{"compound": "bare amorphous Al2O3", "system": "surface Al atom (bonded to 4 O, and to Cl of the adsorbate; 1.0 Å below the adsorbate-free surface's top heavy atom) beside reacted TiCl4 (split into Cl3Ti (on Al and O) and Cl (on Al)), coverage 0.90 per nm²", "method": "r2SCAN ΔSCF on r2SCAN+rVV10 geometries", "remark": "its lab check passed, but had no case like this; one small patch, and a learned potential made the glass; other products may be lower", "Al 2p3/2 core-level shift with respect to the substrate line [eV]": 0.39, "initial-state contribution to the Al 2p3/2 core-level shift relative to the substrate peak [eV]": 0.48, "core-hole screening contribution to the Al 2p3/2 BE shift relative to the substrate signal [eV]": -0.09}
{"compound": "process N2H4(g) + e⁻ → N2H3(g) + H⁺(g) + 2e⁻", "system": "parent molecule: hydrazine", "method": "ωB97M-V//ωB97X-D3(BJ)", "thermodynamic threshold (T = 0 K) [eV]": 16.88}
{"compound": "clean (110) facet of W", "system": "bis(cyclopentadienyl)dihydridomolybdenum adsorbed on a full inhibitor layer of (dimethylamino)trimethylsilane (bound by SiMe3(NMe2) → SiC5H14N* + ½ H2; 2.0 per nm²), less one molecule per cell,, supercell area 1.48 nm², p_gas = 10 Pa", "method": "transition-state theory on optB88-vdW//r2SCAN+rVV10", "remark": "not checked against measurements; with estimated vibrations", "common logarithm of the fraction of sites occupied by the intact molecule at equilibrium at 250 °C, disregarding reactions": 0.0}
{"compound": "gaseous Me2NNH2", "system": "name: 1,1-dimethylhydrazine", "method": "binary-encounter-Bethe (BEB) theory on Hartree-Fock orbitals with an ωB97M-V threshold", "remark": "not checked against measurements", "electron energy at the peak of the ionisation cross section [eV]": 79}